At the r2SCAN+D3(BJ) level, VClBr3 [No. 31] (at 1 GPa) shows a longest distance from V to its first shell of neighbours of 2.276 Å and a change in volume of -9.011 %.

At the r2SCAN level, CrB-type VB [No. 63] shows a longest distance from V to its first shell of neighbours of 2.319 Å.

At the r2SCAN level, V5Ru [No. 65] (biaxially strained by +1.5% in the (100) plane) shows a longest distance from V to its first shell of neighbours of 3.054 Å and a strain normal to the (100) plane of -1.916 %.

At the r2SCAN+D3(BJ) level, TaWV2S8 [Pmm2] (+1.6% biaxial strain in the (010) plane) shows a longest distance from V to its first shell of neighbours of 2.420 Å and a strain normal to the (010) plane of -0.520 %.

At the HSE06 level, MgLiVO4 [No. 63] (at 10 GPa) shows a longest distance from V to its first shell of neighbours of 1.721 Å and a change in volume of -7.776 %.

At the r2SCAN level, shcherbinaite (V2O5) (uniaxially strained by +1.5% along [010]) shows a longest distance from V to its first shell of neighbours of 2.056 Å and a mean transverse strain of -0.933 %.

According to r2SCAN, orthorhombic InVO4 (uniaxially strained by +1.6% along [100]) has a longest distance from V to its first shell of neighbours of 1.779 Å and a mean transverse strain of -0.705 %.